DFT results

Compound & Case & Functional & Remark & Adsorption energy (negative if bound) [eV] \\
\hline
3-hexyne adsorbed on amorphous SiO2 with 4.1 F per nm² & coverage 0.69 per nm², intact & r2SCAN+rVV10 & not checked against measurements; one small patch, and a learned potential made the glass; the surface is metastable, as it has a lower form & -0.59 \\